At the PBE+D3(BJ) level, HfPt<sub>2</sub>SeTe<sub>5</sub> (P3m1) shows a cell volume per atom of 25.4 Å^3/atom.

At the GGA-PBEsol level, Pb<sub>3</sub>CdSn<sub>2</sub>S<sub>6</sub> (Cmmm) shows a formation enthalpy of -0.51 eV/atom.

According to PBE+U, EuOs<sub>2</sub>Si<sub>2</sub> (Fddd) has a formation enthalpy of -0.51 eV/atom.

At the r²SCAN level, SrAgSCl (P4/nmm) shows a mass per unit volume of 4.733 g cm⁻³, an average distance from each atom to its closest neighbor of 2.798 Å, a lattice parameter a of 4.442 Å, a unit-cell edge length c of 9.355 Å and an average of the 4 shortest interatomic distances from the Cl site of 2.896 Å.

According to GGA-PBE, CoNiSi<sub>2</sub> (P2<sub>1</sub>) (uniaxial strain ∥ [100]: -3.6%) has a calculated band gap of 0.00 eV.

At the GGA-PBEsol level, Mg4HfSiO8 (F-43m) shows a bulk modulus B<sub>0</sub> of 156 GPa.

According to GGA-PBE, Zr<sub>5</sub>AgSb<sub>3</sub> (P6<sub>3</sub>/mcm) (uniaxial strain ∥ [11-20]: -1.6%) has a unit-cell edge length c of 5.915 Å, a mass per unit volume of 7.996 g cm⁻³, an average distance from each atom to its closest neighbor of 2.899 Å, a minimum first-shell distance around Sb of 2.935 Å, a distance from antimony to the furthest atom in its first coordination sphere of 3.108 Å and an average transverse strain of 0.414 %.

According to SevenNet-l3i5 (machine-learned potential), Ba<sub>2</sub>CdB<sub>6</sub>O<sub>12</sub> (R-3) (strained +4.5% in shear between [1-100] and [0001]) has a strain energy per atom of 0.815 meV atom⁻¹ and a tangential stress of 0.457 GPa.

According to GGA-PBE, Ta<sub>7</sub>TiC<sub>8</sub> (Pmmm) has a distance from carbon to the furthest atom in its first coordination sphere of 2.242 Å.

At the vdW-DF-cx level, SbGaSe<sub>2</sub>Te (Cm) (-1.5% equibiaxial strain in (100)) shows a DOS near E<sub>F</sub> (about ±0.2 eV) of 0.326 states/eV per atom.

According to GGA-PBEsol, TiMoN<sub>2</sub>O<sub>2</sub> (C2/m) has a lattice parameter a of 12.69 Å, a unit cell dimension b of 3.722 Å, a unit-cell edge length c of 6.592 Å, a mass per unit volume of 4.549 g cm⁻³, an average distance from each atom to its closest neighbor of 1.846 Å and a ∠(a, c) of the conventional cell of 107.1 °.

At the GGA-PBEsol level, ZnSc (Pm-3m) (on the lattice of ZnEr) shows a DOS near E<sub>F</sub> (about ±0.2 eV) of 1.052 states/eV per atom and an average Fermi velocity of 3.395 10⁵ m/s.

According to LDA, Ge2VSbSe5 (P3m1) has a formation enthalpy of -0.29 eV/atom.

At the PBE+U level, KCrGe<sub>3</sub>O<sub>8</sub> (P-1) shows a formation enthalpy of -2.14 eV/atom.

According to GW (G0W0 from LDA), rutile TiO2 (P42/mnm) (+5.4% shear strain between [110] and [001]) has a calculated E<sub>g</sub>^dir of 3.207 eV. In the lab, unstrained TiO2 (rutile, P42/mnm) shows a smallest direct gap of 3.2 eV.

At the PBE0 level, LaLuF<sub>6</sub> (P2/m) shows a calculated E<sub>g</sub>^dir of 9.921 eV.

According to MACE-MPA-0 (machine-learned potential), Pb<sub>2</sub>InNbO<sub>6</sub> (Amm2) has a frequency of the lowest Γ-point optical mode (negative values denote imaginary frequencies) of 44.85 1/cm.

According to PET-OMat-S (machine-learned potential), hexagonal ZnTe (P6<sub>3</sub>mc) has a bulk modulus B<sub>0</sub> of 41 GPa. When ZnTe (zincblende, F-43m) is measured, the bulk modulus is 51 GPa.

According to GGA-PBE, ZrSiC<sub>2</sub> (P6<sub>3</sub>mc) (-0.75% equibiaxial strain in (0001)) has a m<sub>h</sub>* (harmonic average over directions) of 0.699 mₑ, a strain energy per atom of 1.547 meV atom⁻¹ and a direction-averaged in-plane stress σ<sub>ip</sub> (positive for tension) of -2.413 GPa.

At the r²SCAN level, Mg<sub>2</sub>Zn<sub>2</sub>SeTe<sub>3</sub> (Fmm2) shows a lattice parameter a of 8.664 Å, a unit cell dimension b of 8.724 Å, a unit-cell edge length c of 12.41 Å, a mass per unit volume of 4.541 g cm⁻³, an average distance from each atom to its closest neighbor of 2.583 Å and a minimum first-shell distance around Zn of 2.509 Å.

According to PET-OMAD-S (machine-learned potential), InGa<sub>3</sub>P<sub>4</sub> (R3m) (+1.6% equibiaxial strain in (11-20)) has a cell volume per atom of 21.9 Å^3/atom.

At the GGA-PBEsol level, MgZnO<sub>2</sub> (P3m1) shows a cell volume per atom of 11.9 Å^3/atom.

According to GGA-PBEsol, Mg<sub>2</sub>ZnO<sub>3</sub> (Immm) (-2.4% equibiaxial strain in (010)) has a lattice parameter a of 2.925 Å, a unit cell dimension b of 4.316 Å, a unit-cell edge length c of 8.754 Å, a mass per unit volume of 4.869 g cm⁻³, an average distance from each atom to its closest neighbor of 2.058 Å and a minimum first-shell distance around Zn of 2.090 Å.

According to GGA-PBE, fluorite-type CrO2 (Fm-3m) has a largest local magnetic moment (spin contribution) of 2.082 μB and an E − E<sub>rutile</sub> of 277.1 meV atom⁻¹.